Computed values

[r2SCAN] pyrite-type MgSe2, (100)-oriented surface: surface energy = 0.39 J/m^2
[r2SCAN] SrRu2Rh2B4 (P-4, #81), (310)-oriented surface: E_vac − EF = 4.28 eV